Simulation summary

SrN (C2/m), neutral N vacancy, site 4i at 0.25 0 0.75, N-rich / r2SCAN / defect formation enthalpy ΔH<sub>f</sub>: 1.37 eV
Fe<sub>10</sub>Si (C2/m, #12), (51-1) face, outermost layer Fe<sub>10</sub>Si, subsurface Fe<sub>10</sub>Si / r2SCAN / local moment on the iron atoms nearest the surface: 2.88 μ_B